Computed values

formula  symmetry  system  functional  remark  result
amorphous indium gallium zinc oxide with an atomic ratio of In:Ga:Zn = 2:1:1  -  Zn atom (bonded to 5 O; to 4 O without the defect; 3.79 Å from the defect) at an O vacancy (charge 0; the missing O was bonded to 3 In and 1 Zn; nearest metals Zn at 1.7 Å, In at 2.1 Å, In at 2.1 Å, In at 2.6 Å and In at 3.5 Å)  LAK on r²SCAN geometries  such values missed their lab check; a learned potential made the glass  ⁶⁷Zn C_Q 17.6 MHz
surface-bound WF5 on silicon-terminated tetragonal WSi2(112)  -  -  detailed balance with unit sticking on optB88-vdW//rev-vdW-DF2  the same calculation in rev-vdW-DF2 missed its lab check on binding energies; some starts fell apart, so it may be short-lived  log10 k_des(200 °C) in s⁻¹ -7.2; log10 k_des(300 °C) in s⁻¹ -2.7; log10 k_des(400 °C) in s⁻¹ 0.4
slab of Ge(111) whose top-layer atoms are each capped with one H  -  etch step (*Ge)GeF3 + HF(g) → *GeH + GeF4(g) (HF breaking the last Ge-Ge back bond; once the site has reacted with 2 HF), 1.25 nm² slab model  HSE06-D3(BJ)//r²SCAN+rVV10 with a ωB97M-V cluster correction  not checked against measurements  adsorption energy ΔE_ads of the unreacted species (more negative = more strongly bound) -0.37 eV
α-aluminium oxide  R-3c  Fe in an interstitial position, charge state +2  PBEsol  -  on-site spring constant k_min of iron in the most compliant direction 35.2 eV/Å²; Fe self-force constant in the principal direction of intermediate stiffness 35.2 eV/Å²; on-site spring constant k_max of iron in the direction of greatest stiffness 38.0 eV/Å²
YAG (yttrium aluminum garnet)  Ia-3d  substitutional La on the Y site  r2SCAN  -  Q_Bader(La), q = 0 2.14 e; Q_Bader(La), q = -1 1.99 e
Br substitutional at the S site of freestanding single-layer 1T-HfS2  -  -  HSE06  a shallow level, mostly set by the cell's size; depends on the cell's size; such values missed their lab check  E(+1/0) - E_VBM 1.90 eV; E_CBM - E(+1/0) 0.28 eV; position of the +1/0 defect transition level relative to E_vac -5.15 eV
TiN(111), with a full layer of O in the places of the next N  -  -  r²SCAN ΔSCF on r²SCAN+rVV10 geometries  its lab check passed, but had no case like this; an idealized termination  N 1s XPS binding energy in the bulk interior, Fermi-level referenced and calibrated to a single measured line 397.22 eV
solid-to-gas transition of CrO2F2  -  layered P21/c structure, 4 f.u. per primitive cell  r²SCAN+rVV10//rev-vdW-DF2  the same calculation in rev-vdW-DF2 missed its lab check on differences between like compounds; the volume may be wrong, to judge by measurements; the crystal's bond lengths may be wrong, to judge by measurements  static sublimation energy without vibrational contributions 42.3 kJ/mol; molar enthalpy of sublimation at T = 298 K 37.3 kJ/mol
free-standing (100) film of 5 cation layers cut from body-centred tetragonal (P42/mnm) AlN  -  pristine surface, indexed using lattice parameters 5.3, 5.3 and 3.1 Å  r²SCAN on r²SCAN+rVV10 geometries  not checked against measurements  E_surf (mean of both faces) 1.76 J m-2; total energy with respect to the bulk wurtzite structure (space group P63mc) 422.2 meV per cation; energy of the crystal that it was cut from relative to the bulk wurtzite (P63mc) phase 63.7 meV per cation; size of the vacuum-level shift from one face to the other 0.00 eV
gas-phase reaction Sb(CF3)3 → Sb(CF3)2 + CF3  -  -  PBE0-D3(BJ)  -  BDE at 298 K 213.4 kJ/mol; molar reaction entropy Δ_rS_m at 298 K and 1 bar 187 J/(mol K)
8-layer MoS2 with AbA BcB CaC AbA BcB CaC AbA BcB stacking  -  site letters run upward through the stack, cations lowercase and anions uppercase  optB86b-vdW  not checked against measurements  site-averaged electrostatic potential difference φ_8 − φ_7 (layers indexed bottom to top) -66.7 mV
SiCl4 adsorbed on amorphous SiO2 with 4.1 Si-CH3 per nm²  -  coverage 0.69 per nm², intact  RPA+rSE@PBEsol//r²SCAN+rVV10  not checked against measurements; one small patch, and a learned potential made the glass; at best metastable, as a reacted form is lower in r2SCAN+rVV10  adsorption energy, negative when adsorption is favourable -0.39 eV